Computed values

Compound, Space group, Case, Theory, Remark, Result
YbGa, "Pm-3m, cubic", -, r²SCAN, doubtful: two programs disagree under PBEsol, ΔEf -0.6 eV/atom
(110)-oriented CsRbTe3 surface, "Cmc21, orthorhombic", 13.7 Å thick, PBEsol, -, surface formation energy 0.2 J/m2
Mg4In3, "P63/m, hexagonal", "substitutional copper impurity at the magnesium site (next to 9 In and 3 Mg), 1 in every 16 substituted", r²SCAN+SOC, doubtful: it includes the strain energy of another functional's geometry, ΔE_sub 0.6 eV
MnGa, "R-3m, rhombohedral", "substitutional rhenium impurity at the manganese site (site 1 of 3), 1 in every 13 substituted", r²SCAN, doubtful, lattice parameter a 12.79 Å; unit cell dimension c 8.013 Å; average bond length at the dopant site (12 nearest neighbors) 2.622 Å; change in average atomic volume 2.146 %